Calculated properties

Calculations on Na2SrPbS4 (space group I-42m, No. 121) with PET-MAD-S 1.6 (machine-learned potential) yield a ΔE_f of -1.21 eV atom⁻¹.

With PET-MAD-S 1.6+D3(BJ) (machine-learned potential), we obtain for Cu2Al2Se3Te (space group C2, No. 5) a ΔE_f of -0.64 eV atom⁻¹.

With revPBE, we obtain for AgNaO (space group P4/mmm, No. 123) a ΔE_f of -0.65 eV atom⁻¹.

Calculations on LiCdH2 (space group P4/mmm, No. 123) with r²SCAN yield a ΔE_f of 0.08 eV atom⁻¹.